{"formula": "A15 Cr₃Ge", "case": "-3% uniaxial strain along [110]", "xc": "DFT (LDA)", "DOS near EF (about ±0.2 eV) [states/eV per atom]": 0.730}
{"formula": "TiAl₃O₆", "sg": "R3", "xc": "MACE-MPA-0 (machine-learned potential)", "bulk elastic modulus [GPa]": 215}
{"formula": "Ge₂CO₆", "sg": "C222", "xc": "AM05", "electron band mass [m0]": 0.49}
{"formula": "C16 Zr2Ni", "sg": "I4/mcm", "case": "+0.8% biaxial strain in the (001) plane", "experiment": "unstrained Zr2Ni (I4/mcm): band gap 0 eV (a metal, no gap)", "xc": "TPSS", "theoretical energy gap [eV]": 0.00}
{"formula": "BiGaO₃", "sg": "P6₃/mmc", "xc": "DFT (LDA)", "average volume per atom [Å^3/atom]": 13.2}
{"formula": "Hf₄ZrCN₄", "sg": "Imm2", "xc": "LAK", "DOS near EF (about ±0.2 eV) [states/eV per atom]": 0.276}
{"formula": "CuAu-ordered GaAlN2", "sg": "P-4m2", "case": "+3% uniaxial strain along [001], other dimensions held", "xc": "GW (G0W0 from PBE)", "theoretical minimum vertical band gap [eV]": 3.792}
{"formula": "ZrSi₃O₈", "sg": "Pm", "xc": "DFT (PBE)", "crystallographic density Dx [g/cm^3]": 2.947, "mean NN distance [angstrom]": 1.699, "cell parameter a [angstrom]": 5.600, "length of lattice vector b [angstrom]": 3.678, "length of lattice vector c [angstrom]": 8.304, "angle β between the conventional lattice vectors a and c [°]": 90.08}
{"formula": "Fe₃Co₆InAl₂", "sg": "Immm", "case": "-1.2% biaxial strain in the (001) plane", "xc": "DFT (PBEsol)", "magnetic moment per atom [μB per atom]": 1.24}
{"formula": "ordered Hf₀.₅Zr₀.₅SSe", "case": "2D form, -0.75% biaxial strain in its plane", "xc": "PBE0@PBE", "E_vac − E_VBM [eV]": 6.65}
{"formula": "epsilon-TiH₂", "case": "+1.6% biaxial strain in the (001) plane", "xc": "PET-OMAD-S (machine-learned potential)", "minimum optical phonon frequency ω_min at the Γ point (imaginary modes negative) [cm^-1]": 1128}
{"formula": "wurtzite ZnS", "sg": "P6₃mc", "experiment": "band gap 3.91 eV (2H, 2 K, gap at Gamma)", "xc": "PBE0@PBE", "theoretical energy gap [eV]": 3.96}
{"formula": "SnGe₂O₆", "sg": "C222", "xc": "DFT (PBE)", "minimum optical phonon frequency ω_min at the Γ point (imaginary modes negative) [cm^-1]": -110.5}
{"formula": "AuBiCr2O6", "sg": "Pmm2", "xc": "DFT (PBEsol)", "crystallographic density Dx [g/cm^3]": 8.334, "mean NN distance [angstrom]": 1.924, "cell parameter a [angstrom]": 3.396, "length of lattice vector b [angstrom]": 7.405, "length of lattice vector c [angstrom]": 4.800, "average distance from the Cr site to its 5 nearest neighbors [angstrom]": 1.869}
{"formula": "ordered In₀.₆Ga₀.₂Al₀.₂N", "sg": "Cm", "xc": "revPBE+D3(BJ)", "remark": "doubtful: it includes the strain energy of another functional's geometry", "ΔHf [eV per atom]": -0.34}
{"formula": "NbTiSi₄", "sg": "C2/m", "case": "+1.5% biaxial strain in the (001) plane, other dimensions held", "xc": "PET-OMat-S (machine-learned potential)", "strain energy [meV/atom]": 6.247, "mean biaxial stress (tension positive) [GPa]": 4.357}